Computed values

Compound	Space group	System	Functional	Remark	Surface energy [J/m²]
tetragonal Ir1 O4 Ru1	I41md, No. 109	(110) slab, 8.9 Å film	optB86b-vdW	doubtful: it includes the strain energy of another functional's geometry	2.2
monoclinic Sb5 Se1 Y6	C2/m, No. 12	(010) slab, 19.2 Å film	PBEsol	-	1.2
CsNaSb	I4/mmm	(100) surface, 10.9 Å film	WC	doubtful: it includes the strain energy of another functional's geometry	0.3
monoclinic Cd1 Mg2 Se3	Cc, No. 9	(010) slab, 12.7 Å film	r²SCAN	-	0.5
orthorhombic Ag1 S1 Se2 Sr1 Y1	Cmcm, No. 63	(110) slab, 11.8 Å film	PBEsol	-	0.7
trigonal C4 Mo2 Ta1 W1	P3m1, No. 156	(11-20) slab, 4.4 Å film	HSE06	doubtful: it includes the strain energy of another functional's geometry	3.7
LaYSeS	R3m	(11-20) surface, 16.1 Å film	rVV10	doubtful: it includes the strain energy of another functional's geometry	1.2
cubic Ti1 W3	Fm-3m, No. 225	(110) slab, 11.1 Å film	mBEEF	doubtful: it includes the strain energy of another functional's geometry	3.0
monoclinic Ag1 Ca1 S3 Y1	P21/m, No. 11	(001) slab, 8.8 Å film	HSE06	-	0.4
rhombohedral K1 O3 Ru1	R-3m, No. 166	(10-11) slab, 17.9 Å film	AM05	doubtful: it includes the strain energy of another functional's geometry	0.5
tetragonal Ge2 Nb1 Ta2	P4/mbm, No. 127	(100) slab, 10.2 Å film	r²SCAN	-	2.2
tetragonal Au1 C2 Cs1	P4/mmm, No. 123	(110) slab, 6.7 Å film	r²SCAN	-	0.1
triclinic Ag5 In2 Sn2	P-1, No. 2	(010) slab, 20.3 Å film	PET-OMAD-S (machine-learned potential)	-	0.6
monoclinic Ir1 Mg1 O4	P21/c, No. 14	(001) slab, 5.0 Å film	MACE-MPA-0 (machine-learned potential)	-	0.9
tetragonal ordered In0.8Ga0.2As	I-4m2, No. 119	(100) slab, 8.5 Å film	LDA	doubtful: it includes the strain energy of another functional's geometry	0.7
monoclinic Au1 Ni1 Sn4	P21/c, No. 14	(001) slab, 6.6 Å film	HSE06	doubtful: it includes the strain energy of another functional's geometry	0.4